First-principles data

Compound & Symmetry & System & Method & Remark & Result \\
\hline
Au$_{2}$Ru$_{2}$MoTa & No. 38 & - & r²SCAN+SOC & - & density of states within about 0.4 eV of the Fermi energy 0.616 states/eV per atom \\
W$_{2}$HfSi$_{6}$ & No. 21 & - & r2SCAN meta-GGA & doubtful & electron-phonon resistivity at 300 K 60.9 μΩ cm \\
Ga$_{2}$Te$_{3}$ & No. 166 & - & r²SCAN+rVV10 & - & lowest zone-centre optic mode frequency (negative when imaginary) -57.83 cm^-1 \\
ordered Mg$_{0.75}$Zn$_{0.25}$Te & No. 215 & +3% biaxial strain in the (111) plane & PET-OMAD-S (machine-learned potential) & - & strain energy per atom 11.74 meV per atom; mean in-plane stress σ$_{∥}$ (positive = tensile) 1.921 GPa \\
ordered Mg$_{0.4}$Zn$_{0.6}$Te & No. 119 & -0.75% uniaxial strain along [110] & DFT (PBEsol) & - & lowest zone-centre optic mode frequency (negative when imaginary) 31.19 cm^-1; mean clamped-ion dielectric constant 7.514; polarization-averaged long-wavelength refractive index 2.741 \\
Pd2InGa & P4/mmm & - & r2SCAN meta-GGA & - & density of states within about 0.2 eV of the Fermi energy 0.343 states/eV per atom; mean Fermi velocity ⟨v$_{F}$⟩ 8.438 10⁵ m/s \\
Al$_{2}$GaInN$_{4}$ & No. 38 & - & PBEsol+D3(BJ) & doubtful: it includes the strain energy of another functional's geometry & formation energy -0.85 eV/atom \\
InPtV$_{6}$ & No. 200 & - & DFT (PBEsol) & - & lowest zone-centre optic mode frequency (negative when imaginary) 115.5 cm^-1 \\